Computed values

When CrB2 [P63/mmc] (spin-orbit: if heavy) is calculated with r2SCAN, the resistivity at 300 K of a square wire 8 nm wide in r2SCAN, with any correction for spin-orbit coupling is 22.4 μΩ cm.